Calculated properties

Within r²SCAN+rVV10//rev-vdW-DF2, Al-terminated Ni2Al3(10-11) with an adlayer of OH (simulation cell of 1.21 nm² in the surface plane) (remark: not checked against measurements) is found to have an adsorbate formation energy averaged over the layer, 0.8 nm⁻², with chemical potentials set by H2O(g) and H2(g) of -1.95 eV, an adsorbate formation energy averaged over the layer, 4.1 nm⁻², with chemical potentials set by H2O(g) and H2(g) of -1.80 eV, an adsorbate formation energy averaged over the layer, 5.8 nm⁻², with chemical potentials set by H2O(g) and H2(g) of -1.78 eV and an adsorbate formation energy averaged over the layer, 9.9 nm⁻², with chemical potentials set by H2O(g) and H2(g) of -1.77 eV. CH3O adlayer on the Al/Ru-terminated RuAl(110) surface (simulation cell of 1.01 nm² in the surface plane) was studied in rev-vdW-DF2 (remark: not checked against measurements; the surface itself rearranges; at best metastable in rev-vdW-DF2; may be far too high, as forms that rebuild the surface were set aside), where its ΔEf per adsorbate at θ = 12.8 nm⁻² (ref. CH4(g), H2O(g), H2(g)) equals 1.41 eV. the rhodium (100) surface with adsorbed CHC (simulation cell of 1.16 nm² in the surface plane) was studied in RPBE//rev-vdW-DF2, where its adsorbate formation energy averaged over the layer, 0.9 nm⁻², with chemical potentials set by CH4(g) and H2(g) equals 2.51 eV, its adsorbate formation energy averaged over the layer, 3.4 nm⁻², with chemical potentials set by CH4(g) and H2(g) equals 2.56 eV, its adsorbate formation energy averaged over the layer, 5.2 nm⁻², with chemical potentials set by CH4(g) and H2(g) equals 2.64 eV, its adsorbate formation energy averaged over the layer, 6.9 nm⁻², with chemical potentials set by CH4(g) and H2(g) equals 2.72 eV, its adsorbate formation energy averaged over the layer, 7.7 nm⁻², with chemical potentials set by CH4(g) and H2(g) equals 3.04 eV and its adsorbate formation energy averaged over the layer, 8.6 nm⁻², with chemical potentials set by CH4(g) and H2(g) equals 3.35 eV. Within RPBE//rev-vdW-DF2, an adlayer of atomic B on Ir(100) (1.19 nm² cell) (remark: the surface itself rearranges) is found to have an adsorbate formation energy averaged over the layer, 15.9 nm⁻², with chemical potentials set by BH3(g) and H2(g) of -1.57 eV, an adsorbate formation energy averaged over the layer, 20.1 nm⁻², with chemical potentials set by BH3(g) and H2(g) of -1.47 eV and an adsorbate formation energy averaged over the layer, 23.5 nm⁻², with chemical potentials set by BH3(g) and H2(g) of -1.08 eV. Within rev-vdW-DF2, an adlayer of NiCp on Ni/Si-terminated NiSi(010) (axes b < a < c) (simulation cell of 1.73 nm² in the surface plane) (remark: not checked against measurements) is found to have an average formation energy per adsorbate with respect to solid Ni, CH4 gas and H2 gas, 0.6 adsorbates/nm² of 3.86 eV, an average formation energy per adsorbate with respect to solid Ni, CH4 gas and H2 gas, 1.2 adsorbates/nm² of 4.19 eV, an average formation energy per adsorbate with respect to solid Ni, CH4 gas and H2 gas, 1.7 adsorbates/nm² of 4.27 eV, an average formation energy per adsorbate with respect to solid Ni, CH4 gas and H2 gas, 2.3 adsorbates/nm² of 4.32 eV, an average formation energy per adsorbate with respect to solid Ni, CH4 gas and H2 gas, 2.9 adsorbates/nm² of 4.42 eV and an average formation energy per adsorbate with respect to solid Ni, CH4 gas and H2 gas, 3.5 adsorbates/nm² of 4.55 eV. Al-terminated NiAl(100) with an adlayer of N(CH3)2 (simulation cell of 1.0 nm² in the surface plane) was studied in optB88-vdW//rev-vdW-DF2 (remark: not checked against measurements), where its ΔEf per adsorbate at θ = 1.0 nm⁻² (ref. CH4(g), NH3(g), H2(g)) equals 0.29 eV, its ΔEf per adsorbate at θ = 2.0 nm⁻² (ref. CH4(g), NH3(g), H2(g)) equals 0.28 eV, its ΔEf per adsorbate at θ = 3.0 nm⁻² (ref. CH4(g), NH3(g), H2(g)) equals 0.34 eV, its ΔEf per adsorbate at θ = 4.0 nm⁻² (ref. CH4(g), NH3(g), H2(g)) equals 0.40 eV, its ΔEf per adsorbate at θ = 5.0 nm⁻² (ref. CH4(g), NH3(g), H2(g)) equals 0.53 eV and its ΔEf per adsorbate at θ = 6.0 nm⁻² (ref. CH4(g), NH3(g), H2(g)) equals 1.03 eV. an Al/Cu-terminated η2-CuAl(001) slab (axes b < c < a) with adsorbed CN (simulation cell of 1.23 nm² in the surface plane) was studied in r²SCAN+rVV10//rev-vdW-DF2 (remark: not checked against measurements; the surface itself rearranges), where its ΔEf per adsorbate at θ = 5.7 nm⁻² (ref. CH4(g), NH3(g), H2(g)) equals 2.52 eV. θ-CuAl2(101), Al/Cu-terminated, covered by an atomic O adlayer (simulation cell of 1.41 nm² in the surface plane) was studied in optB88-vdW//rev-vdW-DF2 (remark: not checked against measurements; the surface itself rearranges; the thin slab's top layer has slid), where its mean formation energy per adsorbate at 12.8 per nm², against O2(g) equals -4.48 eV.